[HSE06] zinc-blende GaAs (space group F-43m), Be on Ga's site next to a vacancy of As, charge -1, spin 1/2, about Cs symmetry, nucleus: Be with 3 As at 2.20 to 2.21 Å, part of the defect, 4.31 Å from the atom with the most spin (remark: this charge is never the stable one): principal ⁹Be hyperfine value (smallest in size) = 0.04 MHz, principal ⁹Be hyperfine value (middle in size) = 0.07 MHz, principal ⁹Be hyperfine value (largest in size) = -0.21 MHz
[HSE06] C (space group Fd-3m), Be on C's site next to O on C's site, charge +1, spin 1/2, about Cs symmetry, nucleus: Be with 3 C at 1.63 to 1.75 Å and 1 O at 1.64 Å, part of the defect, 1.75 Å from the atom with the most spin: principal ⁹Be hyperfine value (smallest in size) = -4.18 MHz, principal ⁹Be hyperfine value (middle in size) = 7.46 MHz, principal ⁹Be hyperfine value (largest in size) = 7.77 MHz